Compound & System & Functional & Remark & Change in initial-state Si 2p binding energy caused by the defect at one atom 0.0 Å from its centre [eV] & Mean initial-state Si 2p core-level shift (CLS) in binding energy due to the defect for 3 atoms at 2.3 Å from its centre [eV] & Mean initial-state Si 2p core-level shift (CLS) in binding energy due to the defect for 4 atoms at 3.7 Å from its centre [eV] & Mean initial-state O 1s core-level shift (CLS) in binding energy due to the defect for 2 atoms at 3.8 Å from its centre [eV] & Change in initial-state Si 2p binding energy caused by the defect at one atom 3.8 Å from its centre [eV] & Mean initial-state Si 2p core-level shift (CLS) in binding energy due to the defect for 4 atoms at 3.9 Å from its centre [eV] \\
\hline
SiO2 on Si(111) & Si dangling bond (backed by three Si, a centre of the Pb family) (charge 0; spin moment 1 μB; 0.9 Å into the Si from the interface; nearest its centre are Si at 0.0 Å, Si at 2.3 Å and Si at 2.3 Å) in a stack & PBEsol on HSE06 geometries & atoms' shifts narrowly missed their lab check; one small model of the interface & 0.15 & 0.03 & 0.01 & -0.01 & 0.00 & 0.00 \\